According to RPBE//r²SCAN+rVV10, the etch step Cl2(g) → Cl (on 1 O) + Cl (on 2 Ga), with the surface's O-Ga formed (Cl2 breaking its Cl-Cl bond) on adsorbate-free β-Ga2O3(010) (A_cell = 1.37 nm²) (remark: not checked against measurements; the surface is metastable, as it has a lower form) has an E_a (from the adsorbed state) of 0.22 eV, an E_TS (relative to separated reactants) of 0.05 eV and an activation energy of the reverse reaction of 0.64 eV.
At the r²SCAN with semicore states level, an O atom (bonded to 2 In and 2 Ga at 1.87 to 2.41 Å) in a-InGaZnO (In:Ga:Zn = 2:3:1) (melt-quench model no. 5, without defects) (remark: such values missed their lab check; a learned potential made the glass; the sign means little, as η is near 1) shows a ¹⁷O quadrupole coupling C_Q (eQV_zz/h) of 2.70 MHz.
According to DFT (r2SCAN), the C(O)-Y(Al) complex in α-alumina (R-3c) (lowest-energy structure taken separately for each charge) (remark: not checked against measurements) has a trap level E_t − E_v (0/-1) of 3.19 eV, a dε(0/-1)/dP, referenced to the VBM of 12 meV/GPa and a pressure derivative of the (0/-1) level depth below the conduction-band minimum of 37 meV/GPa.
According to RPBE on r²SCAN+rVV10 geometries, one Nb atom on a substrate-free InSe single layer with an isolated Se vacancy in the uppermost Se plane (remark: the same calculation in r2SCAN+rVV10 missed its lab check; the highest hop lies on one face, not in the crossing) has a relative energy of the permeation transition state (reference: isolated atom) of -2.43 eV and an energy relative to an adatom on the pristine sheet at the transition state for passing through of 0.01 eV.
According to hybrid DFT (HSE06), Al on Si's site next to N on O's site in Si2N2O (Cmc21) (in its lowest form at each charge) (remark: not checked against measurements) has a relaxation volume ΔV_rel of the 0 charge state of 10.3 Å³.
At the ωB97M-V/SMD//B3LYP-D4 level, aqueous-phase Si–N bond scission by HF + H3O⁺ in the SiCN model cluster Si(NH2)3-N(CH3)SiH3 (3 extra explicit H2O, [preassociated etchant] = 1 M, associative mechanism) (remark: this method missed its lab check) shows an electronic energy ΔE of the first intermediate (an adduct) with the separated reactants as zero of -136.9 kJ/mol, a relative electronic energy of TS2 (2 H transfers, separated reactants as zero) of -129.7 kJ/mol and a relative electronic energy of intermediate 3 (adduct, separated reactants as zero) of -189.4 kJ/mol.
According to RPBE on r²SCAN geometries, Os(Pd) in Pd2Si (palladium silicide) (P-62m) (lowest-energy inequivalent site, rich limits bounded by the elemental phases or spontaneous vacancy formation, competing compounds not considered) (remark: not checked against measurements) has an Os impurity formation energy in the Pd-rich limit, referenced to bulk Os of 1.45 eV and an Os impurity formation energy in the Si-rich limit, referenced to bulk Os of 0.46 eV.
At the detailed balance with unit sticking on optB88-vdW//rev-vdW-DF2 level, SiH3Br on the Si/Ti-terminated C54 TiSi2(131) surface (a < b < c setting) (remark: the same calculation in rev-vdW-DF2 missed its lab check on binding energies; some starts fell apart, so it may be short-lived) shows a log10 k_des(200 °C) in s⁻¹ of -0.4, a log10 k_des(300 °C) in s⁻¹ of 2.5 and a log10 k_des(400 °C) in s⁻¹ of 4.5.
At the HSE06 ΔSCF on r²SCAN geometries level, a Zn atom (neighbours O at 1.88 and 1.98 Å; H at 1.53 Å; nearest metal Zn at 3.15 Å; 1.53 Å from the defect) at an O vacancy with one H 2.4 Å away (charge -1; as H on metal; the missing O was bonded to 1 Ga and 3 Zn; the metals nearest to the vacant site are Zn at 1.6 Å, Ga at 1.8 Å, Zn at 2.0 Å, Zn at 2.5 Å and Zn at 3.5 Å) in amorphous Ga-Zn oxide (Ga:Zn = 1:2) (remark: not checked against measurements; a learned potential made the glass; metals trap two of the electrons, and in HSE06 such forms are almost never as stable as charge +1; without the cell's charged background, about 0.2 eV higher per unit of positive charge) shows a XPS chemical shift ΔE_b of the Zn 2p level relative to its mean in the defect-free film of 0.10 eV.
According to rev-vdW-DF2, Rh(PF3) adsorbed on (110)-oriented, Al/Rh-terminated RhAl after prior adsorption of 7.9 P atoms per nm² (slab cell with a surface area of 1.01 nm²) (remark: the surface itself rearranges; the layer rearranges into a lower form than its reference; the search may have missed a lower arrangement of the layer) has a shortest adsorbate-to-substrate Rh–P bond distance of 2.30 angstrom, a shortest adsorbate-to-substrate Rh–Al bond distance of 2.54 angstrom, a d_min(Rh_ads-Rh_surf) of 2.81 angstrom, an intramolecular Rh–P bond length of the adsorbed species of 2.19 angstrom and an intramolecular F–P bond length of the adsorbed species of 1.58 angstrom.
According to r²SCAN ΔSCF on HSE06 geometries, an O atom (bonded to 3 Al at 1.73 to 1.90 Å; 4.3 Å from the defect's centre; 2.9 Å into the amorphous Al2O3 from the interface at the Ga face (0001) of GaN) at interstitial H (charge -1; 3.3 Å into the amorphous Al2O3 from the interface at the Ga face (0001) of GaN) in a stack of Al2O3 on (0001) GaN (remark: atoms' shifts narrowly missed their lab check; one small model of the interface; the glass has partly ordered; includes a wider rearrangement of the stack) has an O 1s core-electron binding energy shift (ΔCEBE), zeroed at the interior average of the amorphous Al2O3 film without the defect of -0.72 eV.
At the r²SCAN+rVV10//rev-vdW-DF2 level, H2(ads) → 2 H(ads) on Al/Sc-terminated Al3Sc(111), N(CH3)2 precoverage 4.3 nm⁻² (slab cell with a surface area of 1.16 nm²) (remark: the same calculation in rev-vdW-DF2 missed its lab check on clean surfaces' barriers; it binds differently on the clean surface) shows a coverage-induced shift of the transition-state energy from its clean-surface value, both relative to the gas phase of 0.02 eV.